crystal & theory & minimum Sc-N distance from the central atom to a ligand [Å] & upper end of the range of central Sc to ligand N distances [Å] & IAO atomic charge at the Sc center [e] & Bader partial charge on the Sc centre [e] & distance between the two central atoms [Å] \\
\hline
gaseous [Sc(NEtMe)3]2 & PBE0-D3(BJ) & 1.997 & 2.217 & 1.26 & 1.97 & 3.188 \\
gaseous [Sc(NH2)3]2 & PBE0-D3(BJ) & 1.999 & 2.192 & 1.36 & 2.03 & 3.272 \\